DFT results

At the DFT (r2SCAN) level, Sc8Ru2Zn (Imm2) shows a DOS at EF of 0.87 per eV per atom.